Calculated properties

- TaPbSe2 (P-6m2), -3% axial strain along [11-20] at fixed cross-section: GGA-PBEsol (remark: doubtful) energy relative to the unstrained cell 9.456 meV/atom
- Fe2PtNi9 (P4/mmm): WC density of states within about 0.4 eV of the Fermi level 1.042 states/eV per atom, spin polarisation near the Fermi level -46.84 %, largest spin moment on one atom 2.766 μB
- BaSrTi2O6 (BST50) (Amm2), +1% equibiaxial strain in (010): GGA-PBEsol theoretical band gap 2.04 eV [experiment: Ba0.5Sr0.5TiO3 (alloy, Pm-3m): optical gap = 3.96 eV (film)]
- InBP2 (R3m): r²SCAN shear modulus (Hill average) 51.36 GPa, Young's modulus (Hill average) 129.3 GPa, elastic constant C11 134.7 GPa, elastic constant C12 52.86 GPa, elastic constant C13 49.91 GPa